{"compound": "tetragonal Ti5Te4", "space_group": "I4/m", "system": "(110) slab, 21.4 Å film", "method": "r²SCAN", "surface energy σ [J m-2]": 0.4}
{"compound": "Y2Pt2Ga3", "space_group": "P-1", "method": "PBEsol", "volume per atom [Å3/atom]": 19}
{"compound": "TiPt6Ga", "space_group": "P4/mmm", "method": "HSE06", "density of states within about 0.4 eV of the Fermi energy [states/eV per atom]": 0.393}
{"compound": "cubic TiAgCuGa", "space_group": "F-43m", "method": "r²SCAN", "lattice parameter a [Å]": 6.205, "density ρ [g/cm³]": 8.036, "⟨dNN⟩ [Å]": 2.687, "mean interatomic distance between gallium and its 8 nearest neighbouring atoms [Å]": 2.687}
{"compound": "orthorhombic TaWS4", "space_group": "Pmmn", "system": "niobium-on-tantalum substitution (NbTa), 1 in 4", "method": "LDA", "remark": "doubtful: it includes the strain energy of another functional's geometry", "substitution energy E_sub [eV]": -0.1}
{"compound": "A15 Cr3Rh", "system": "copper-on-rhodium substitution (CuRh), 1 in 8", "method": "r²SCAN-L", "remark": "doubtful: it includes the strain energy of another functional's geometry", "substitution energy E_sub [eV]": 0.4}
{"compound": "Mo4SSe2Te5", "space_group": "P3m1", "system": "neutral Se vacancy (site 2 of 2), 36-atom cell", "method": "LDA", "total spin moment ms of the cell [Bohr magnetons]": 0.002, "largest atomic spin magnetic moment [Bohr magnetons]": 0.001}
{"compound": "monoclinic zirconium(IV) sulfide", "space_group": "P21/m", "system": "(100) slab, 14.4 Å film", "method": "r²SCAN", "surface energy σ [J m-2]": 0.2}
{"compound": "orthorhombic lanthanum indate", "system": "calcium-on-lanthanum substitution (CaLa), 1 in 8", "method": "AM05", "remark": "doubtful: the moment doesn't fit the electron count, so bands are partly filled on this k-mesh", "total spin moment ms of the cell [Bohr magnetons]": 0.583, "largest atomic spin magnetic moment [Bohr magnetons]": 0.038}
{"compound": "rhombohedral MoCo5", "space_group": "R-3c", "method": "r²SCAN", "lattice parameter a [Å]": 4.373, "unit-cell parameter c [Å]": 24.75}
{"compound": "trigonal Ba3LaSn2O9", "space_group": "P-3m1", "method": "r²SCAN+rVV10", "density of states within about 0.4 eV of the Fermi energy [states/eV per atom]": 0.672}
{"compound": "trigonal K2PdNiH6", "space_group": "P-3m1", "method": "PBEsol", "lowest zone-center optical phonon frequency (negative if imaginary) [cm⁻¹]": 60.85}
{"compound": "Hf3S3Se2Te", "system": "neutral tellurium-on-sulfur antisite defect (TeS) in a sheet, 36-atom cell", "method": "r²SCAN", "thickness d from the bottommost to the topmost atom [Å]": 3.796, "mean outward displacement of first-shell atoms from the defect site [Å]": 0.034, "greatest distance moved by any host atom [Å]": 0.073}
{"compound": "YGaAl6N8", "space_group": "P-42m", "system": "neutral Cu interstitial, 32-atom cell", "method": "B1WC", "computed maximum gap around the Fermi energy [eV]": 3.343, "computed ε(lowest unoccupied) − ε(highest occupied) [eV]": 0.000}
{"compound": "L10 NiFe", "space_group": "P4/mmm", "system": "Pd substituting for Ni, 1 in 16", "method": "PBEsol", "density of states within about 0.4 eV of the Fermi energy [states/eV per atom]": 0.819, "electron spin polarization in an energy window around EF [%]": -24.81, "total spin moment ms of the cell [Bohr magnetons]": 50.84, "largest atomic spin magnetic moment [Bohr magnetons]": 2.626}
{"compound": "trigonal Hf3Ti2Se9Te", "space_group": "P3m1", "method": "LDA", "density of states within about 0.4 eV of the Fermi energy [states/eV per atom]": 0.277}